First-principles data

Calculations on LaAg2Al2 (I4/mmm) (+1.5% biaxial strain in the (110) plane) with DFT-LDA yield an electronic density of states near the Fermi level (within about 0.2 eV) of 0.673 states/eV per atom, a strain-induced change in total energy of 3.220 meV atom⁻¹ and a mean in-plane stress (negative in compression) of 1.691 GPa.
With GGA-PBEsol, we obtain for trigonal Al₃CuZn₂ (#164) an electronic density of states near the Fermi level (within about 0.2 eV) of 0.380 states/eV per atom.